DFT results

Formula  Space group  Case  Theory  Remark  Result
rhombohedral Bi$_2$Te$_3$  -  -  r2SCAN+SOC  The undoped crystal's own electrons and holes change the coefficient by 10 μV/K or more up to 10¹⁹ per cm³ at 300 K, up to 10²⁰ at 600 K and up to 10²⁰ at 900 K, and the second set's often at heavier doping and lower temperature too. Those values hang on the gap, and on giving electrons and holes the same relaxation time. r2SCAN usually makes a gap too narrow. HSE06 gives these bands a gap of 0.09 eV  undoped Seebeck coefficient (900 K) 13 μV/K
Cu$_2$CdGeSe$_2$S$_2$  Fmm2  -  r²SCAN  -  rms displacement at 298 K (Ge, a) 0.093 Å; rms displacement at 298 K (Ge, b) 0.092 Å; rms displacement at 298 K (Ge, c) 0.089 Å; rms displacement at 298 K (Se, a) 0.108 Å; rms displacement at 298 K (Se, b) 0.098 Å; rms displacement at 298 K (Se, c) 0.099 Å
PdAu$_2$Zn$_2$  R$\bar{3}$m  197Au Mössbauer spectrum  r²SCAN  -  quadrupole splitting (Au) -0.09 mm/s; field gradient Vzz (Au) -0.83 ×10²¹ V/m²; field gradient's asymmetry (Au) 0.01
Cu$_8$Au$_2$Si  C2/m  197Au Mössbauer spectrum  r²SCAN  -  quadrupole splitting (Au) 0.36 mm/s; field gradient Vzz (Au) 2.93 ×10²¹ V/m²; field gradient's asymmetry (Au) 0.99